Calculated properties

According to rev-vdW-DF2, Br2 Cl4 Hf3 (P3m1, #156) (-2.25% (0001) biaxial strain) has a computed smallest valence-to-conduction band gap at the same k-point of 1.339 eV.